Calculated properties

NbCoB3 (niobium cobalt boride) (Cmcm) by r²SCAN -> shear modulus μ 210 GPa, E-modulus 512 GPa
RaNiO3 (P63/mmc) by r2SCAN+U -> shear modulus μ 34 GPa, E-modulus 90 GPa
MnSn15Te16 (Im-3m) by r2SCAN+rVV10 -> shear modulus μ 25 GPa, E-modulus 62 GPa
Ge1 Mg2 N4 Si1 (I-4) by r²SCAN -> shear modulus μ 96 GPa, E-modulus 244 GPa